Rb₂Pt(OH)₆ (space group No. 147) / r2SCAN+rVV10 / electron effective mass 3.90 m_e
BaUO₂(PO₄)F (space group No. 14) / r²SCAN / elastic tensor component C44 25.7 GPa / elastic tensor component C55 21.7 GPa / elastic tensor component C66 45.1 GPa / elastic tensor component C15 4.6 GPa / elastic tensor component C25 3.9 GPa / elastic tensor component C35 3.2 GPa
Hf4Au2CN (space group P-3m1) / r²SCAN / shear modulus 73.5 GPa / E 194 GPa / Poisson's coefficient ν 0.32 / mass density 14.6 g/cm^3 / inverse volume compressibility 179 GPa / elastic anisotropy (universal index) 0.34
Th₄NpS₁₀ (space group No. 87) / r²SCAN / E_f -2.2 eV per atom
Ba₂AgGaN (space group No. 11) / r2SCAN+rVV10 / elastic tensor component C46 -0.3 GPa
Mg₂AgZn₃ (space group No. 166) / r²SCAN / electric field gradient (EFG) V_zz at magnesium nuclei 0.22 ×10²¹ V/m² / asymmetry parameter of the electric field gradient at Mg 0.00 / absolute value of the nuclear quadrupole coupling constant of magnesium 1.04 MHz / frequency of the uppermost Mg NQR line 0.312 MHz / electric field gradient (EFG) V_zz at silver nuclei -3.81 ×10²¹ V/m² / asymmetry parameter of the electric field gradient at Ag 0.00
ScMgPt5Si2 (space group P4/mmm) / r²SCAN / R(450 nm) 53 % / R(550 nm) 64 % / R(633 nm) 70 % / R(650 nm) 70 %
NdPO4 (space group P6222) / r²SCAN / minimum P–O interatomic distance 1.54 angstrom / minimum Nd–O interatomic distance 2.42 angstrom
Na₃BiSiO₄(CO₃) (space group No. 11) / r²SCAN / cell volume per atom 13 Å³ per atom
InCr₄Se₈ (space group No. 216) / r²SCAN / per-atom electron population of the occupied In(5s) states 1.0 / occupied In 5s band center relative to the Fermi level -6.62 eV / per-atom electron population of the occupied In(5p) states 1.5 / per-atom electron population of the occupied Cr(3d) states 4.7 / occupied Cr 3d band center relative to the Fermi level -2.03 eV / per-atom electron population of the occupied Se(4p) states 4.5
SnS (space group P-1), 119Sn Mössbauer spectrum / r2SCAN+rVV10 / ⟨δ⟩ relative to CaSnO₃ or SnO₂ 3.33 mm/s
TiAuAl (space group P63/mmc) / r²SCAN / total magnetic moment per atom 0.0 Bohr magnetons per atom
KPdBrF₂ (space group No. 63) / r²SCAN / interband imaginary permittivity ε″ at 3 eV 0.60 / interband imaginary permittivity ε″ at 5 eV 1.7
α-calcium zinc phosphate / r2SCAN + spin-orbit coupling / SOC-corrected r2SCAN band gap 4.61 eV
Sr2Pd4InAs3 (space group P-4m2) / r²SCAN / optical absorption per unit volume of a small spherical particle in water between 400 and 700 nm 32 μm²/μm³ / optical absorption per unit volume of a small spherical particle in water between 700 and 1350 nm 6.7 μm²/μm³
Tl₅AuCl₈ (space group No. 82) / r2SCAN+rVV10 / energy above the ground-state hull 47 meV/atom / E_coh 2.87 eV per atom / mass density 6.19 g/cm^3 / heat of formation with spin-orbit effects included -0.947 eV per atom